Calculated properties

| Formula | Space group | Case | Method | Result |
|---|---|---|---|---|
| tetragonal Ca5Bi2O2 | P4/mmm | (001) in-plane biaxial strain of +3.6% | BLYP | volume 26.7 Å³/atom |
| LiVPO5 | C2/m | - | revTPSS | magnetic moment 0.12 μB/atom |
| orthorhombic HgBrI | Cmc2_1 | at p = 4 GPa | r2SCAN | onset of strong absorption (10 per μm) 2.394 eV; reflectance at 589 nm 26.38 %; refractive index at 589 nm 3.105; extinction coefficient at 589 nm 0.132; refractive index at 193 nm 2.295; extinction coefficient at 193 nm 1.514 |
| monoclinic ScHfAu4 | C2/m | [001]–[010] shear strain: +4.5% | r2SCAN | density of states within about 0.2 eV of the Fermi level 0.200 states/eV per atom; energy relative to the unstrained cell 12.04 meV/atom; shear stress 4.673 GPa |